Q: What does LDA give for ordered TiS1.5Se0.5 in P3m1 (under biaxial strain of +1.5% in the (0001) plane, other dimensions fixed) (remark: doubtful)?
A: The mean density of states in a window of roughly ±0.2 eV centred on EF is 0.199 states/eV per atom.

Q: What does SCAN give for RuCoSi4 in R-3m?
A: The mean density of states in a window of roughly ±0.2 eV centred on EF is 0.319 states/eV per atom.

Q: What does PBE give for AuCuIn in F-43m (on the lattice of AuAgIn)?
A: The mean density of states in a window of roughly ±0.2 eV centred on EF is 0.428 states/eV per atom.

Q: What does r²SCAN give for SrZn2Sb2 in P-3m1 (-3% uniaxial strain parallel to [11-20])?
A: The mean density of states in a window of roughly ±0.2 eV centred on EF is 0.014 states/eV per atom, the total energy per atom referenced to zero strain is 6.525 meV per atom and the longitudinal stress in uniaxial tension (+) or compression (−) is -2.650 GPa.

Task: estimate the vdW-DF2 result for Cu6PbSb in P4/mmm (on the lattice of Ni6PbSb).
Answer: mean density of states in a window of roughly ±0.2 eV centred on EF 0.262 states/eV per atom

Task: estimate the PBE result for B2 ScAl in Pm-3m (under biaxial strain of +4.5% in the (111) plane, other dimensions fixed).
Answer: mean density of states in a window of roughly ±0.2 eV centred on EF 0.518 states/eV per atom, avg. Fermi velocity vF 4.482 10⁵ m/s, total energy per atom referenced to zero strain 45.89 meV per atom and average in-plane normal stress (+ tensile, − compressive) 7.583 GPa

Q: What does PBEsol give for shandite-type Ni3Sn2S2 in R-3m (+1% biaxial strain in the (11-20) plane)?
A: The mean density of states in a window of roughly ±0.2 eV centred on EF is 0.522 states/eV per atom, the total energy per atom referenced to zero strain is 1.444 meV per atom and the average in-plane normal stress (+ tensile, − compressive) is 1.481 GPa.

Q: What does r2SCAN+rVV10 give for HfZrNb3CN4 in Imm2?
A: The mean density of states in a window of roughly ±0.2 eV centred on EF is 0.397 states/eV per atom.

Q: What does LDA give for CrAlC in R-3m?
A: The mean density of states in a window of roughly ±0.2 eV centred on EF is 0.809 states/eV per atom.

Task: estimate the LDA result for PbSiCSn in Pmm2 (remark: doubtful).
Answer: mean density of states in a window of roughly ±0.2 eV centred on EF 0.288 states/eV per atom and avg. Fermi velocity vF 7.202 10⁵ m/s

Q: What does PBE give for TiMo7 in Im-3m?
A: The mean density of states in a window of roughly ±0.2 eV centred on EF is 0.551 states/eV per atom.

Task: estimate the PBE result for RuNbP2 in P3m1 (at 6 GPa).
Answer: mean density of states in a window of roughly ±0.2 eV centred on EF 0.836 states/eV per atom and avg. Fermi velocity vF 3.535 10⁵ m/s

Task: estimate the vdW-DF-C09 result for L21 LaAg2In (+1.5% biaxial strain parallel to (110)).
Answer: mean density of states in a window of roughly ±0.2 eV centred on EF 0.404 states/eV per atom, avg. Fermi velocity vF 5.905 10⁵ m/s, total energy per atom referenced to zero strain 3.905 meV per atom and average in-plane normal stress (+ tensile, − compressive) 1.722 GPa

Q: What does PBEsol give for FeCoMnNi in Pmmm (cell parameters taken from FeCoPtNi) (remark: doubtful)?
A: The mean density of states in a window of roughly ±0.2 eV centred on EF is 1.478 states/eV per atom and the spin polarisation of the electronic states near the Fermi level is -29.62 %.

Q: What does GFN1-xTB (tight binding) give for a 2D slab of TiSe2 (biaxial in-plane strain ε = -1%)?
A: The mean density of states in a window of roughly ±0.2 eV centred on EF is 0.547 states/eV per atom, the total energy per atom referenced to zero strain is 1.015 meV per atom and the mean in-plane stress (σxx + σyy)/2 (negative in compression) is -0.393 N/m.

Q: What does PBEsol+D3 give for CaIn in Pm-3m (+2% uniaxial strain parallel to [111])?
A: The mean density of states in a window of roughly ±0.2 eV centred on EF is 0.497 states/eV per atom and the avg. Fermi velocity vF is 8.795 10⁵ m/s.

Task: estimate the rSCAN result for SrMg2Tl in P4/mmm.
Answer: mean density of states in a window of roughly ±0.2 eV centred on EF 0.471 states/eV per atom and avg. Fermi velocity vF 7.101 10⁵ m/s

Task: estimate the PBE+D3(BJ) result for NbWO4 in P-6m2.
Answer: mean density of states in a window of roughly ±0.2 eV centred on EF 0.435 states/eV per atom

Q: What does PBE+D3(BJ) give for TiMoSe3Te in P3m1?
A: The mean density of states in a window of roughly ±0.2 eV centred on EF is 0.311 states/eV per atom.

Q: What does r²SCAN give for BeGeCTe in I212121 (-1.6% uniaxial strain parallel to [100]) (remark: doubtful)?
A: The mean density of states in a window of roughly ±0.2 eV centred on EF is 0.093 states/eV per atom.

Q: What does LDA give for FeNi2Ge in P4/mmm (-1% biaxial strain parallel to (001)) (remark: not the ground state)?
A: The mean density of states in a window of roughly ±0.2 eV centred on EF is 0.825 states/eV per atom, the avg. Fermi velocity vF is 1.823 10⁵ m/s, the spin polarisation of the electronic states near the Fermi level is -71.80 % and the largest atomic spin magnetic moment is 1.972 μB.

Task: estimate the r2SCAN+D3(BJ) result for SbGaSe2Te in C2/m (under biaxial strain of +3% in the (100) plane, other dimensions fixed) (remark: doubtful).
Answer: mean density of states in a window of roughly ±0.2 eV centred on EF 0.254 states/eV per atom and total energy per atom referenced to zero strain 14.73 meV per atom

Q: What does r²SCAN give for Ba2RuSnO6 in P4/mmm?
A: The mean density of states in a window of roughly ±0.2 eV centred on EF is 0.194 states/eV per atom.

Q: What does PBE give for Zr4AlSn in P-6m2?
A: The mean density of states in a window of roughly ±0.2 eV centred on EF is 0.808 states/eV per atom.